C10H8I2N2Pt (C2/c), under an applied pressure of 4 GPa by r2SCAN+D3(BJ) → lowest optical phonon at the zone centre (negative if imaginary) 21.63 cm⁻¹